Simulation summary

* K10MgSc8GeS20 [P2/m]: HSE06 calculated band gap Eg 1.51 eV
* Rh3O4F [Cm]: r²SCAN elastic shear modulus 61 GPa, Young's modulus E 155 GPa
* RuGe [Pm-3m]: r²SCAN calculated density 10.58 g/cm³, cohesive energy 5.30 eV/atom, density of states at the Fermi level 0.182 per eV per atom
* BiCoMn2O6 [P2/c]: r2SCAN+U+rVV10 cell volume per atom 10.6 Å³/atom